Simulation summary

GGA-PBEsol gives MnRh5Au2 (I4/mmm) (remark: not the ground state) a transverse sound velocity vt of the polycrystalline aggregate of 2.694 km/s and a Debye characteristic temperature from elastic data of 370.7 K.
GGA-PBEsol gives ZnCdS4 (P21/c) a transverse sound velocity vt of the polycrystalline aggregate of 2.638 km/s and a Debye characteristic temperature from elastic data of 330.7 K.
SevenNet-l3i5 (machine-learned potential) gives Sc2TeSe (Cm) a transverse sound velocity vt of the polycrystalline aggregate of 2.441 km/s and a Debye characteristic temperature from elastic data of 284.6 K.
N12 gives NaAuSe (Cmme) a transverse sound velocity vt of the polycrystalline aggregate of 1.104 km/s and a Debye characteristic temperature from elastic data of 124.2 K.
GGA-PBEsol predicts that Cd2Al (Immm) has a transverse sound velocity vt of the polycrystalline aggregate of 1.406 km/s and a Debye characteristic temperature from elastic data of 174.8 K.
HSE gives RbKNaSb (P-6m2) a transverse sound velocity vt of the polycrystalline aggregate of 1.801 km/s and a Debye characteristic temperature from elastic data of 174.0 K.
r²SCAN gives Sc2NbSbO8 (Cmmm) (lattice fixed to that of Sc2BiSbO8) a transverse sound velocity vt of the polycrystalline aggregate of 4.400 km/s and a Debye characteristic temperature from elastic data of 628.6 K.
PET-OMat-S (machine-learned potential) gives wurtzite aluminium antimonide a transverse sound velocity vt of the polycrystalline aggregate of 2.625 km/s and a Debye characteristic temperature from elastic data of 278.5 K. Measurements on AlSb (F-43m) find a transverse speed of sound of 2.84 km/s and a Debye temperature of 292 K.
MACE-MPA-0 (machine-learned potential) gives GdYO4 (C2/m) (C2/m ordered phase, 64% dissimilar pairs) a transverse sound velocity vt of the polycrystalline aggregate of 2.772 km/s and a Debye characteristic temperature from elastic data of 389.6 K.
PET-OMat-S (machine-learned potential) gives LiSr2AgP2 (Amm2) a transverse sound velocity vt of the polycrystalline aggregate of 2.913 km/s and a Debye characteristic temperature from elastic data of 336.5 K.
HSE predicts that BNT (NaBiTi2O6) (C2/m) has a transverse sound velocity vt of the polycrystalline aggregate of 2.986 km/s and a Debye characteristic temperature from elastic data of 398.5 K.
GGA-PBEsol gives SrCoSb (P63/mmc) (lattice fixed to that of SrPdSb) a transverse sound velocity vt of the polycrystalline aggregate of 2.036 km/s and a Debye characteristic temperature from elastic data of 225.9 K.